compound, space group, system, method, remark, result
Ga8Se3S5, P3m1, "neutral S vacancy (site 3 of 5), 48-atom cell", HSE06+D3, -, mean outward shift of the defect site's first shell of neighbours -0.258 Å; largest shift of a host atom 0.259 Å
MgPd₄Pt, Cmmm, "neutral Pd monovacancy (site 1 of 2), cell size N_atoms = 36", r2SCAN, -, mean outward shift of the defect site's first shell of neighbours -0.034 Å; largest shift of a host atom 0.089 Å
iron(II) tantalate, C2/m, "neutral Ta monovacancy, cell size N_atoms = 36", PBEsol, -, mean outward shift of the defect site's first shell of neighbours 0.167 Å; largest shift of a host atom 1.023 Å
PdTa₅W₄, P4/mmm, "neutral Ta monovacancy (next to 4 Pd, 6 Ta and 4 W), cell size N_atoms = 40", r2SCAN, doubtful: the result may have an error that comes from the set-up or the analysis, mean outward shift of the defect site's first shell of neighbours -0.044 Å
Hf₂RhV₃, R3̄m, "neutral vanadium monovacancy, cell size N_atoms = 24", r2SCAN, -, mean outward shift of the defect site's first shell of neighbours -0.053 Å; largest shift of a host atom 0.094 Å
Cu₄PdSb₃Sr₂, P4̄m2, "neutral Pd on the Cu site (site 2 of 3), cell size N_atoms = 30", r2SCAN, -, mean outward shift of the defect site's first shell of neighbours 0.041 Å; largest shift of a host atom 0.046 Å
AlAs₄In₃, Amm2, "neutral In monovacancy (site 2 of 2), cell size N_atoms = 32", r2SCAN, -, mean outward shift of the defect site's first shell of neighbours -0.305 Å; largest shift of a host atom 0.371 Å
Cu₂NbZr₃, P4/mmm, "neutral Nb monovacancy, cell size N_atoms = 24", r2SCAN, doubtful: the result may have an error that comes from the set-up or the analysis, mean outward shift of the defect site's first shell of neighbours -0.025 Å
Sr3Ti2AlO9, P-3m1, "neutral O vacancy (next to 2 Ti), 45-atom cell", r2SCAN, -, mean outward shift of the defect site's first shell of neighbours 0.176 Å; largest shift of a host atom 0.178 Å
AgAu₂CsSe₂, C2/m, "neutral Se on the Ag site, cell size N_atoms = 36", r2SCAN, -, mean outward shift of the defect site's first shell of neighbours 0.175 Å; largest shift of a host atom 0.227 Å
Y6NiSb2, P-62m, "neutral Y vacancy (11-fold site), 27-atom cell", PBEsol, -, mean outward shift of the defect site's first shell of neighbours -0.007 Å; largest shift of a host atom 0.373 Å
Hf6Al2N, Fm-3m, "neutral N vacancy, 36-atom cell", r2SCAN, -, mean outward shift of the defect site's first shell of neighbours -0.034 Å; largest shift of a host atom 0.034 Å